NbBrCl (space group No. 156), in the VBrCl lattice | HSE06+D3(BJ) (remark: doubtful: a missing or small moment may come from starting with too little spin, or none) | calculated bandgap energy: 0.00 eV
BaLaS₂F (space group No. 129), +1% (100) biaxial strain | PBEsol+D3(BJ) (remark: without LO-TO splitting) | ω_max(Γ): 374 cm^-1
NaCaLuH6 (space group P-6) | HSE06 | lattice parameter a: 5.768 Å | c-axis lattice parameter: 3.401 Å | ρ: 4.136 g/cc | mean NN distance: 2.193 Å | shortest Na–neighbor distance in the first coordination shell: 2.226 Å | maximum first-shell bond length around sodium: 2.226 Å
AgAlGeSe4 (space group I-4) | PET-OMat-S (machine-learned potential) | C44: 23.62 GPa | Poisson's ratio from the Hill-averaged bulk and shear moduli: 0.273 | longitudinal wave velocity of the polycrystalline aggregate: 3.252 km/s | transverse wave speed cT in a polycrystalline solid: 1.817 km/s | Debye temperature from elastic constants: 202.6 K